{"compound": "reaction Ni(CH2CHCH2)(Cp)* + H* → Ni(Cp)* + CH3CHCH2* on Al-terminated NiAl(100)", "method": "r2SCAN+rVV10//rev-vdW-DF2", "remark": "the same calculation in rev-vdW-DF2 missed its lab check; no saddle was found on the path", "energy of the proposed path's top above the separately adsorbed reactants [eV]": 0.88}
{"compound": "RuF₅* + Zn* → RuF₄* + ZnF* on Ru(0001) predosed to 15.7 Zn per nm²", "system": "1.02 nm² cell", "method": "r2SCAN+rVV10//rev-vdW-DF2", "remark": "the same calculation in rev-vdW-DF2 missed its lab check on clean surfaces' barriers; an adsorbed state may be short-lived; it may split as it lands; the barrier may be too low, as DFT didn't follow the whole path; no saddle, as the path falls straight to the products; the top lies below the separated reactants or products", "energy of the proposed path's top above the separately adsorbed reactants [eV]": -0.16}
{"compound": "the reaction ScCl3* + SiH3* → ScCl2* + SiH3Cl* on Sc/Si-terminated ScSi(010) (axes c < a < b)", "method": "RPBE//rev-vdW-DF2", "remark": "no saddle was found on the path", "energy of the proposed path's top above the separately adsorbed reactants [eV]": 2.39}
{"compound": "conversion of Al(N(CH₃)₂)3* and RuF₅* into Al(N(CH₃)₂)3F* and RuF₄* on aluminum/ruthenium-terminated RuAl(110)", "method": "optB88-vdW//rev-vdW-DF2", "remark": "the same calculation in rev-vdW-DF2 missed its lab check; the barrier may be far too high, as the top wasn't joined to the reactant; no saddle, as the path falls straight to the products; further bonds break past the saddle", "energy of the proposed path's top above the separately adsorbed reactants [eV]": 0.27}